Calculated properties

Calculations on a surface O atom (bonded to H and Si, and to Ta of the adsorbate; donating an H bond to O; level with the adsorbate-free surface's top heavy atom) beside the adsorbed product of the step Ta-O-H* + Hf(NMe2)4 → Ta-O-Hf(NMe2)3* + HNMe2 (earlier: TaCl5 binds at O-H and loses Cl as HCl, then H2O replaces the grafted group's Cl with OH, releasing HCl (four times)) on α-cristobalite SiO2 (101) with silanol number αOH = 4.9 nm⁻² (single silanols) (at a coverage of 0.61/nm²) with PBEsol ΔSCF on r²SCAN+rVV10 geometries (remark: its lab check passed, but had no case like this; the product may have lower forms) yield an O 1s BE (vs. E_vac of the adsorbate-free surface, one-point calibration to experiment) of 538.36 eV and a ΔEB(O 1s) relative to the substrate line of 0.42 eV.
With DFT (r2SCAN), we obtain for H at the Σ5 (001) twist boundary in face-centred cubic Rh (energetically preferred site, 0.72 nm² of boundary area per solute atom) a nearest Rh neighbor distance of the H solute of 1.78 angstrom, a Bader charge on the H solute atom of -0.12 e and a Voronoi polyhedral volume of the H solute atom of 8.9 Å³.
With ωB97M-V//ωB97X-D3(BJ), we obtain for the electron-induced heterolytic cleavage RuOCl2 → RuOCl⁺ + Cl⁻ in the gas phase (remark: not checked against measurements; a ground state's spin is unsure) a thermochemical reaction threshold ΔE(0 K) of 8.93 eV.
Calculations on the gas-phase reaction GeCl3(OEt) → GeCl2(OEt) + Cl with ωB97M-V//PBE0-D3(BJ) yield a bond dissociation energy at 298 K (as an enthalpy) of 377.5 kJ mol⁻¹, a reaction Gibbs free energy at 298 K and 1 bar of 334 kJ mol⁻¹, a reaction Gibbs free energy at 500 K and 1 bar of 304 kJ mol⁻¹ and a reaction Gibbs free energy at 700 K and 1 bar of 274 kJ mol⁻¹.
With DFT (LDA), we obtain for the perovskite phase of SrTiO3 ((111) film clamped to the lattice of CaRuO3, space group P-1, pseudocubic axes a ≤ b ≤ c, single domain at 0 K and fixed strain) (remark: the same calculation in r2SCAN+rVV10 missed its lab check; functionals disagree over twofold along one direction; omits the quantum motion that keeps real SrTiO3 non-polar) a smallest eigenvalue of the static dielectric tensor of 145, a middle principal value of the diagonalised static permittivity tensor of 180 and a static relative permittivity εr (maximum principal value) of 227.
With harmonic transition-state theory on optB88-vdW//rev-vdW-DF2, we obtain for the reaction IrF6* + BH2* → IrF5* + BH2F* on Ir(211) (remark: the same calculation in rev-vdW-DF2 missed its lab check on barriers; DFT didn't follow the whole path; further bonds break past the saddle) a log₁₀(k1/s⁻¹), forward step, per site with θ = 1 for each adsorbed reactant, T = 200 °C of 8.8, a log₁₀(k1/s⁻¹), forward step, per site with θ = 1 for each adsorbed reactant, T = 300 °C of 9.6 and a log₁₀(k1/s⁻¹), forward step, per site with θ = 1 for each adsorbed reactant, T = 400 °C of 10.1.
Calculations on a Ga atom (bonded to 5 O; 2.89 Å from the defect) at interstitial H (charge -1; as a hydroxyl; nearest metals Ga at 2.4 Å, Ga at 2.6 Å, Ga at 2.7 Å, Ga at 2.8 Å and Ga at 2.9 Å) in amorphous Ga2O3 with HSE06 on r²SCAN geometries (remark: such values missed their lab check; a learned potential made the glass; metals trap two of the electrons, and in HSE06 such forms are almost never as stable as charge +1; includes a lasting rearrangement of the glass) yield a ⁷¹Ga quadrupolar coupling constant C_Q of 13.9 MHz.
Calculations on a B atom (bonded to 3 F, and to O of the surface) of intact adsorbed BF3 on Ru(0001)-p(2×2)-O (θ = 1/4, hcp sites) (at a coverage of 0.99/nm²) with r²SCAN on r²SCAN+rVV10 geometries yield an atoms-in-molecules (AIM) charge on B in the ground state of 2.45 e, a net Bader charge of the core-ionized boron atom, core-hole charge included of 2.24 e and an adsorbate's uptake of Bader electrons in response to core ionisation (overstates the charge transfer) of 0.60.
With RPBE//rev-vdW-DF2, we obtain for CHNH(a) → HCN(a) + H(a) on the Si-terminated (10-12) face of NbSi2 (remark: the surface itself rearranges) an activation barrier relative to the adsorbed reactant of 1.07 eV.
With RPBE at r²SCAN's lattice, we obtain for Si on Ga's site next to a vacancy of Zn in InGaZnO4 (P2/m) (Ga and Zn ordered in rows, charge -1, C1 symmetry, local vibrational mode: the highest of 4, mainly a stretch of O-Si) (remark: its lab check passed, but had no case like this) a ν_harm of 926 cm^-1.
Calculations on inward diffusion of H at the Al-terminated γ-TiAl(110) surface (indices of the four-atom cell, 1.5 H atoms/nm², from its most stable site on the surface to that up to 2.15 Å deep, no tunneling) with BEEF-vdW + harmonic transition-state theory on rescaled rev-vdW-DF2 geometries and vibrations (remark: not checked against measurements) yield a log10 of the rate coefficient in 1/s at 200 °C of 2.1, a log10 of the rate coefficient in 1/s at 300 °C of 4.0 and a log10 of the rate coefficient in 1/s at 400 °C of 5.4.
With transition-state theory on rev-vdW-DF2//r²SCAN+rVV10, we obtain for the reaction APTES → Si(OEt)2(C3H8N)* + OEt* (with further changes of bonds; APTES = (3-aminopropyl)triethoxysilane) on amorphous HfO2 with 6.7 OH per nm² (1.19 nm² cell, gas at 10 Pa) (remark: this method missed its lab check on sticking probabilities; a lower path may exist; one patch of a glass that a learned potential made) a lg(k/s⁻¹) for the reaction starting from the adsorbed state, 250 °C of 2.3.
With r²SCAN+rVV10, we obtain for acetone adsorbed on TiN(111), with a full layer of O in the places of the next N, and H on one O in three (molecular adsorption, coverage 1.08 nm⁻²) (remark: an idealized termination) a length of the shortest O-H···O H-bond, measured from the surface H atom to the acceptor of 1.72 angstrom.
Calculations on the gas-phase reaction cyclo[CH(CH3)CH2CH2CH2CH2CH2] → cyclo[C(CH3)CH2CH2CH2CH2CH2] + H with ωB97M(2)//PBE0-D3(BJ) (remark: not checked against measurements) yield an enthalpy of reaction at 298 K of 408.6 kJ mol⁻¹.
Calculations on w-AlN:La with La at 25% of cation sites (cell relaxed to zero stress, single Al36La12N48 SQS, all units switched together via the layered hexagonal phase) with HSE06 on r²SCAN+rVV10 geometries (remark: not checked against measurements) yield a polarization switching barrier of 315.8 meV per formula unit.
Calculations on a substitutional Hg dopant in diamond-cubic germanium (net spin moment: 2 μB for charge 0, 1 μB for charge -1) with DD-r²SCAN (remark: the spin is unsure; depends on the cell's size; from an extrapolated curve; such barriers missed their lab check, and real ones can be far lower) yield a classical electron-capture energy barrier from the crossing of the configuration-coordinate curves, initial charge 0 of 1.26 eV and a classical hole capture barrier at charge -1 from the configuration coordinate diagram of 0.20 eV.
Calculations on the gas-phase dissociative ionization e⁻ + Si2H3 → SiHSiH + H⁺ + 2 e⁻ (parent molecule: disilenyl radical) with r²SCAN-D4//ωB97X-D3(BJ) (remark: not checked against measurements) yield a thermochemical reaction threshold ΔE(0 K) of 15.87 eV.
With DD-r²SCAN, we obtain for a complex of a C vacancy defect and a C vacancy defect in 4H-silicon carbide (P63mc) (hk configuration on C sites, total magnetic moment 0 μ_B for q = +2 and 1 μ_B for q = +1) (remark: such values missed their lab check) a vertical optical emission energy, conduction band to defect, charge +2 before capture of 1.57 eV, a vertical electron photoionization energy of the defect in charge state +1 of 2.68 eV, a classical (Franck-Condon) emission energy for radiative hole capture at charge +1 of 0.82 eV and a vertical optical ionization energy, hole to the valence band, initial charge state +2 of 1.93 eV.
With DD-PBE0 on HSE06 geometries, we obtain for a complex of a monovacancy and an O interstitial defect in diamond cubic silicon (Fd-3m) (q = -1, S = 1/2, approximately C_2v symmetry) a summed spin population Σρ(O) of 0.02 electrons and a summed spin population Σρ(Si) of 0.98 electrons.
With ωB97M-V//r²SCAN+rVV10, we obtain for the reaction O-H* + Ru(EtCp)(dmpd) → O-Ru(EtCp)* + Hdmpd (first ligand exchange; dmpd = 2,4-dimethylpentadienyl) on hydroxylated α-Al2O3(0001), with 15.3 bridging OH per nm² (1.37 nm² cell) (remark: r2SCAN+rVV10 missed its lab check on barriers; a higher saddle may lie on the way; a lower path may exist; the saddle covers only part of the step) an activation barrier from the adsorbed state of 3.15 eV, an ETS relative to separated reactants of 2.01 eV and a barrier for the back reaction of the adsorbed products of 0.84 eV.
Calculations on a polycrystalline θ-CuAl2 interconnect line with a 2 nm nonconducting liner (trench aspect ratio (depth:width) of 2, 295 K, walls fully diffuse, grain size = linewidth) with LAK + a Boltzmann-Landauer line model (remark: not checked against measurements; some of the line model's inputs missed their lab checks; the grain boundaries' resistance may not be converged) yield a R/L at 10 nm trench width of 2790 Ω/μm, a R/L at 15 nm trench width of 626 Ω/μm, a R/L at 20 nm trench width of 248 Ω/μm and a R/L at 50 nm trench width of 19.9 Ω/μm.
With r²SCAN-D4//ωB97X-D3(BJ), we obtain for the gas-phase dissociative ionization e⁻ + Ir(EtCp)(cod) → Ir(EtCp) + cod⁺ + 2 e⁻ (cod: 1,5-cyclooctadiene) (remark: not checked against measurements) a thermochemical reaction threshold ΔE(0 K) of 13.51 eV.
With DFT-PBEsol, we obtain for S substituting for Ti at the coincidence interface of C54 TiSi2(001) with bcc Ta(110) (one solute atom per 1.18 nm², matched at 6:15 surface cells, rotated by 10.7°, Ta strained by 1.6% and 0.2%, with a the shortest axis and c the longest) (remark: not checked against measurements; an idealized interface, with no sites tried inside the Ta) an energy of the solute at its most stable segregation site minus that on a substitutional site in bulk TiSi2 of -3.15 eV.
With rev-vdW-DF2, we obtain for the BH3/C54-TiSi2(001) adsorption system with a bare substrate (molecular adsorption, coverage 0.64 nm⁻²) (remark: the slab relaxes otherwise than in r2SCAN+rVV10; may include a relaxation of the slab itself; the thin slab distorts; the surface is metastable, as it has a lower form; a bond of the surface opens) a shortest bond from adsorbate B to surface Si of 2.01 angstrom.